rearranged bare β-Ga2O3(010) after HCl adsorption to a coverage of 7.3 nm⁻², removal of one surface atom as H2O(g), A = 1.37 nm² per surface cell by r2SCAN+rVV10 (remark: not checked against measurements; a rebuilt layer, which a real surface needn't reach; an upper bound) => energy cost of removal at the easiest site found, with any ligands abstracted from the surface 1.10 eV
wurtzite zinc oxide (P6_3mc, no. 186), zinc-site molybdenum, most stable geometry for each charge state by HSE06 (remark: not checked against measurements) => minimum eigenvalue of the elastic dipole tensor P(q = +3), electron chemical potential at the VBM (positive for a defect that expands the host) 11.8 eV, middle eigenvalue of the elastic dipole tensor, charge state +3, EF at the valence band maximum (positive for lattice expansion) 18.5 eV, largest elastic dipole eigenvalue at charge +3, Fermi energy at the valence-band maximum (positive if the lattice expands) 18.8 eV
Cl-terminated Si(001)-(2×1), band of the symmetric Si-Cl stretch of Cl bonded to Si (mixed with the Ge-Si stretch of Si bonded to three Cl and Ge; skeletal bend at Si bonded to three Cl and Ge; one mode per cell) at the reacting site after the step SiCl2(g) + Cl* → SiCl3* (at a surface Ge atom next to Si), A_cell = 2.4 nm² by PBEsol (remark: the product may have lower forms) => harmonic vibrational frequency 498 cm-1
InGaZnO4 (amorphous, low density, 5.53 g/cm³), O atom (bonded to 1 In, 1 Ga and 1 Zn; 3.46 Å from the defect) at an O vacancy (charge +2; the missing O was bonded to 1 In, 2 Ga and 1 Zn; nearest metals Ga at 2.1 Å, Ga at 2.2 Å, In at 2.5 Å, Zn at 2.8 Å and Ga at 3.7 Å) by r2SCAN (remark: not checked against measurements; a learned potential made the glass; without the cell's charged background, about 0.2 eV higher per unit of positive charge; with the core hole its sign may differ) => ΔEB(O 1s, initial state) with respect to the pristine-film O average 0.16 eV, ΔEB(O 1s, initial state) with respect to the same site in the defect-free cell 0.09 eV
gas-phase dissociative ionization e⁻ + BMe(NMe2)2 → BMe(NMe2) + NMe2⁺ + 2 e⁻ by r2SCAN-D4//ωB97X-D3(BJ) (remark: not checked against measurements; a ground state's spin is unsure; the ion is taken intact, though it has a lower isomer) => thermochemical threshold at 0 K 12.85 eV
aqueous half-reaction [Cu(C3H4N2)(H2O)4]²⁺ + e⁻ ⇌ [Cu(C3H4N2)(H2O)2]⁺ + 2 H2O, ligand, in any protonation state: imidazole by ωB97M-V/SMD//B3LYP-D4 with no outer waters and a literature proton hydration energy (remark: this method missed its lab check; the method's mean absolute error on like measurements is 0.49 V) => E°_red (vs. SHE) 0.83 V
the gas-phase dissociative ionization e⁻ + AsH(NHMe)2 → AsH(NHMe) + NHMe⁺ (rearranged) + 2 e⁻ by B2GP-PLYP-D3(BJ)//ωB97X-D3(BJ) (remark: not checked against measurements) => thermochemical threshold at 0 K 8.52 eV
isolated Al⁰–Y⁰ atom pair, spin treatment: unrestricted, state: lowest found by scalar-relativistic r2SCAN => twice the total spin projection (2S_z) at 0.5 Å 2, twice the total spin projection (2S_z) at 0.6 Å 0.00, twice the total spin projection (2S_z) at 0.7 Å 0.00, twice the total spin projection (2S_z) at 0.8 Å 0.00, twice the total spin projection (2S_z) at 0.9 Å 4, twice the total spin projection (2S_z) at 1 Å 4
β-silicon nitride, pair made of silicon-site carbon and silicon-site germanium, charge -2, C1 symmetry, local vibrational mode: the highest of 2 found about its light atoms, in a phonon gap by r2SCAN (remark: its lab check passed, but had no case like this; further local modes may be missing; may lie within the host's longitudinal optical band) => harmonic frequency 775 cm-1, harmonic frequency with ¹³C substituted for ¹²C at the defect C atom 765 cm-1
baddeleyite-type hafnia, pair made of hafnium-site aluminum and a vacant oxygen site, most stable geometry for each charge state by r2SCAN (remark: not checked against measurements) => minimum eigenvalue of the elastic dipole tensor P(q = +1), electron chemical potential at the VBM (positive for a defect that expands the host) -13.0 eV, middle eigenvalue of the elastic dipole tensor, charge state +1, EF at the valence band maximum (positive for lattice expansion) -5.6 eV, largest elastic dipole eigenvalue at charge +1, Fermi energy at the valence-band maximum (positive if the lattice expands) -0.2 eV
bare (111) face of copper, reaction [C5H4N]* + Hf(NMe2)4 → NMe2* + [C5H4N]Hf(NMe2)3* (Hf(NMe2)4 = tetrakis(dimethylamido)hafnium) at a full inhibitor layer of pyridine (bound by pyridine → C5H4N* + ½ H2; 4.7 per nm²), 1.48 nm² slab cell, gas phase at 10 Pa by transition-state theory on optB88-vdW//r2SCAN+rVV10 (remark: not checked against measurements; a surface atom is drawn up, over an unknown barrier; from a constrained structure, not a true saddle; with estimated vibrations) => common logarithm of the forward reaction rate coefficient (per second, from the adsorbed state) at 250 °C -14.2
sinoite (disilicon dinitride oxide), oxygen antisite on the nitrogen site, charge -2, spin 1/2, about C1 symmetry, nucleus: O with 2 Si at 1.60 to 1.66 Å, 1.66 Å from the atom with the most spin by HSE06 (remark: this charge is never the stable one) => ¹⁷O principal hyperfine coupling constant (smallest in magnitude) -24.3 MHz, oxygen-17 hyperfine interaction tensor eigenvalue with the middle absolute value -24.6 MHz, principal component of A(¹⁷O) with the largest absolute value -36.9 MHz, A_iso^core(¹⁷O) 2.71 MHz
cubic gold (Fm-3m, no. 225), Zn_Au at the ISF on the (111) plane, relative to the bulk site by r2SCAN (VASP) (remark: not checked against measurements) => site energy ΔE in a hexagonal (ABA) stacking environment, 1.2 Å from the central plane of the planar defect -0.014 eV, segregation energy in a cubic-stacked layer 3.6 Å from the fault centre -0.006 eV, segregation energy in a cubic-stacked layer 6.0 Å from the fault centre -0.001 eV, segregation energy in a cubic-stacked layer 10.7 Å from the fault centre 0.001 eV
amorphous In-Ga oxide (In:Ga = 3:1), O atom (bonded to 4 In at 2.10 to 2.43 Å), defect-free, quenched sample 1 by LAK on r2SCAN geometries (remark: such values missed their lab check; a learned potential made the glass; the sign means little, as η is near 1) => C_Q (e²qQ/h) of ¹⁷O 2.83 MHz
0°-aligned PtS2-on-GaS heterobilayer in the AbbA CaB registry, sites labeled bottom to top, uppercase for anions and lowercase for cations, strained to the same lattice parameter by optB86b-vdW (remark: not checked against measurements) => energy of the valence band top measured from the vacuum level above -6.171 eV, CBM vs. vacuum (top surface) -4.748 eV
the aqueous oxidation of the Si-H bond of Si(SiH3)F2-H (a cluster model of silicon) by H2O2, 3 further explicit waters, etchant at 1 mol/L, multistep oxidation by ωB97M-V/SMD//B3LYP-D4 (remark: this method missed its lab check) => electronic energy of the reactant complex relative to the isolated reactants -29.7 kJ mol⁻¹, ΔE_elec of TS1 (Si–O formation, H transfer) vs. separated reactants -14.1 kJ mol⁻¹, electronic energy of the intermediate adduct with respect to the isolated reactants -22.2 kJ mol⁻¹, ΔEel(separated reactants → product complex) -493.9 kJ mol⁻¹